Calculated properties

Within PBEsol on r2SCAN geometries, Mg_i migration in TiSi (titanium monosilicide) [Pnma, #62] (cell edges ordered b < c < a) (remark: not checked against measurements) is found to have an Em along [010] of 1.64 eV, a migration barrier in all three dimensions of 1.70 eV, a solution energy at the highest saddle point, relative to bulk Mg of 7.19 eV, a relative energy of the true interstitial configuration, referenced to the most stable configuration with the atom on a host site of 0.23 eV and an interstitial migration energy Em along a path that never takes a substitutional site of 1.41 eV.
Within optB86b-vdW on r2SCAN geometries, Mo migration by the interstitial mechanism in TiSi2 [Cmcm] (axes a < c < b) (remark: not checked against measurements) is found to have an Em along [100] of 2.13 eV, a migration barrier within the (010) plane of 2.15 eV, an upper bound on the barrier to 3D long-range migration, Em of 3.28 eV and a solution energy at the highest saddle point, relative to bulk Mo of 5.76 eV.
La diffusion via vacancies in Os (osmium) [P6_3/mmc, #194] (substitutional on the Os site, paired with V_Os) was studied in optB86b-vdW on r2SCAN geometries (remark: not checked against measurements), where its migration barrier within the (001) plane equals 3.88 eV and its upper bound on the barrier to 3D long-range migration, Em equals 3.99 eV.
Within rev-vdW-DF2, diffusion of the interstitial N in bulk tetragonal MoSi2 (remark: the same calculation in r2SCAN missed its lab check) is found to have a barrier to migration of 1.03 eV.
diffusion of the pair of substitutional Ag and a vacancy on Al sites along the Σ5 (310)[001] symmetric tilt grain boundary in CsCl-type IrAl was studied in DFT (PBEsol) (remark: not checked against measurements), where its Em along [001] equals 1.14 eV.
K diffusion via vacancies in W (wolfram) [Pm-3n, #223] (substitutional on the W site, paired with V_W) was studied in r2SCAN meta-GGA (remark: not checked against measurements), where its Em along [010] equals 4.97 eV, its upper bound on the barrier to 3D long-range migration, Em equals 5.45 eV, its peak energy of the highest impurity–vacancy exchange step, measured from the most strongly bound impurity–vacancy pair equals 4.97 eV and its solute–vacancy binding energy (positive = attractive) equals 3.28 eV.
Ag diffusion via vacancies in ZrC (zirconium(IV) carbide) [Fm-3m, #225] (substitutional on the Zr site, paired with V_Zr) was studied in PBEsol on r2SCAN geometries (remark: not checked against measurements; a lower resting form isn't counted; an upper bound; a lower path may be missing; activation energies built on it missed their lab check), where its migration barrier in all three dimensions equals 4.62 eV and its peak energy of the highest impurity–vacancy exchange step, measured from the most strongly bound impurity–vacancy pair equals 3.90 eV.
In migration by the vacancy mechanism in Zr [P63/mmc] (on Zr's site, paired with a vacancy of Zr) was studied in r2SCAN meta-GGA (remark: not checked against measurements), where its migration barrier within the (001) plane equals 0.85 eV, its upper bound on the barrier to 3D long-range migration, Em equals 1.01 eV, its peak energy of the highest impurity–vacancy exchange step, measured from the most strongly bound impurity–vacancy pair equals 0.85 eV and its solute–vacancy binding energy (positive = attractive) equals 0.06 eV.
Cd diffusion via vacancies in Ti2AlN [P6_3/mmc, #194] (substitutional on the Al site, paired with V_Al) was studied in PBEsol on r2SCAN geometries (remark: not checked against measurements; activation energies built on it missed their lab check), where its migration barrier within the (001) plane equals 0.75 eV and its peak energy of the highest impurity–vacancy exchange step, measured from the most strongly bound impurity–vacancy pair equals 0.66 eV.
Ir diffusion via vacancies in NiSi2 (nickel disilicide) [Fm-3m, #225] (begun from Ir on an Si site and an Si vacancy, lowest pair configuration with Ir relocated to an Ni site) was studied in RPBE on r2SCAN geometries (remark: not checked against measurements; an upper bound; activation energies built on it missed their lab check), where its migration barrier in all three dimensions equals 1.39 eV and its peak energy of the highest impurity–vacancy exchange step, measured from the most strongly bound impurity–vacancy pair equals 0.68 eV.
Na_i migration in V2N (divanadium nitride) [P-31m, #162] was studied in RPBE on r2SCAN geometries (remark: not checked against measurements), where its migration barrier within the (001) plane equals 0.72 eV, its migration barrier in all three dimensions equals 1.41 eV and its solution energy at the highest saddle point, relative to bulk Na equals 8.09 eV.
diffusion of the interstitial H along the coincidence interface of RuAl(110) with Si-terminated 3C-SiC(111) (matched at 13:20 surface cells, rotated by 16.1°, SiC strained by 0.8% and -1.3%) was studied in r2SCAN meta-GGA (remark: this method missed its lab check; an idealized interface), where its Em along [001] equals 0.95 eV, its Em along [1-10] equals 0.95 eV, its excess migration barrier over bulk for the easiest direction equals 0.76 eV and its migration barrier in the easiest direction minus the bulk's, plus the segregation energy equals 0.05 eV.
Within RPBE on r2SCAN geometries, Re_i migration in Ni2Si (dinickel silicide) [Pnma, #62] (b is the shortest and c the longest lattice vector) (remark: not checked against measurements; the whole cell distorts, so it may depend on the cell's size) is found to have an Em along [010] of 1.83 eV, a migration barrier in all three dimensions of 1.89 eV and a solution energy at the highest saddle point, relative to bulk Re of 5.44 eV.
Within PBEsol on r2SCAN geometries, Fe diffusion via vacancies in TaSi2 (tantalum disilicide) [P6_222, #180] (substitutional on the Ta site, paired with V_Ta) (remark: not checked against measurements; an upper bound; a lower path may be missing; activation energies built on it missed their lab check) is found to have an Em along [010] of 5.45 eV, an upper bound on the barrier to 3D long-range migration, Em of 5.65 eV and a peak energy of the highest impurity–vacancy exchange step, measured from the most strongly bound impurity–vacancy pair of 4.07 eV.
diffusion of the pair of substitutional S and a vacancy on Ru sites in bulk RuAl was studied in RPBE (remark: the same calculation in r2SCAN missed its lab check; the defect's lowest form includes an antisite, and might come apart; a path might leave an antisite behind), where its barrier to migration equals 1.96 eV.
Within PBEsol on r2SCAN geometries, Pd diffusion via vacancies in MoP (molybdenum monophosphide) [P-6m2, #187] (substitutional on the Mo site, paired with V_Mo) (remark: not checked against measurements; a structure wasn't relaxed in its final electronic state; an upper bound; activation energies built on it missed their lab check) is found to have a migration barrier within the (001) plane of 4.06 eV, an upper bound on the barrier to 3D long-range migration, Em of 5.58 eV and a peak energy of the highest impurity–vacancy exchange step, measured from the most strongly bound impurity–vacancy pair of 0.88 eV.
Within PBEsol on r2SCAN geometries, interstitial vanadium diffusion in TaN (tantalum(III) nitride) [P-6m2, #187] (remark: not checked against measurements) is found to have a migration barrier within the (001) plane of 2.81 eV, a migration barrier in all three dimensions of 3.23 eV and a solution energy at the highest saddle point, relative to bulk V of 12.24 eV.
Within r2SCAN meta-GGA, Au migration by the vacancy mechanism in Ru2Al3 [I4/mmm] (starting from Au on Al's site and a vacancy of Al, whose lowest pair has Au moved to Ru's site) (remark: not checked against measurements; an upper bound; activation energies built on it missed their lab check) is found to have a migration barrier within the (001) plane of 1.29 eV, an upper bound on the barrier to 3D long-range migration, Em of 2.70 eV and a peak energy of the highest impurity–vacancy exchange step, measured from the most strongly bound impurity–vacancy pair of 0.25 eV.
Within optB86b-vdW on r2SCAN geometries, Ca diffusion via vacancies in Ni2Al3 [P-3m1, #164] (substitutional on the Al site, paired with V_Al) (remark: not checked against measurements; activation energies built on it missed their lab check) is found to have a migration barrier within the (001) plane of 2.56 eV, an upper bound on the barrier to 3D long-range migration, Em of 2.88 eV and a peak energy of the highest impurity–vacancy exchange step, measured from the most strongly bound impurity–vacancy pair of 2.56 eV.
Within RPBE on r2SCAN geometries, La migration by the vacancy mechanism in NiAl [Pm-3m] (on Ni's site, paired with a vacancy of Ni) (remark: not checked against measurements; activation energies built on it missed their lab check) is found to have a migration barrier in all three dimensions of 2.32 eV and a peak energy of the highest impurity–vacancy exchange step, measured from the most strongly bound impurity–vacancy pair of 2.32 eV.
Within RPBE on r2SCAN geometries, In diffusion via vacancies in Ti2CN [I4_1/amd, #141] (ordered alloy, substitutional on the Ti site, paired with a Ti vacancy) (remark: not checked against measurements; activation energies built on it missed their lab check) is found to have a migration barrier in all three dimensions of 3.95 eV and a peak energy of the highest impurity–vacancy exchange step, measured from the most strongly bound impurity–vacancy pair of 1.80 eV.
Within RPBE on r2SCAN geometries, Au migration by the interstitial mechanism in VN [P-6m2] (remark: not checked against measurements) is found to have a migration barrier within the (001) plane of 1.17 eV, a migration barrier in all three dimensions of 1.35 eV and a solution energy at the highest saddle point, relative to bulk Au of 16.07 eV.
Cu diffusion via vacancies in Mo3Al [Pm-3n, #223] (substitutional on the Mo site, paired with V_Mo) was studied in RPBE on r2SCAN geometries (remark: not checked against measurements; an upper bound; activation energies built on it missed their lab check), where its Em along [010] equals 2.98 eV, its upper bound on the barrier to 3D long-range migration, Em equals 3.14 eV and its peak energy of the highest impurity–vacancy exchange step, measured from the most strongly bound impurity–vacancy pair equals 1.66 eV.
Ir migration by the interstitial mechanism in Ti2AlC [P63/mmc] was studied in RPBE on r2SCAN geometries (remark: not checked against measurements), where its migration barrier within the (001) plane equals 0.61 eV, its upper bound on the barrier to 3D long-range migration, Em equals 7.08 eV and its solution energy at the highest saddle point, relative to bulk Ir equals 0.36 eV.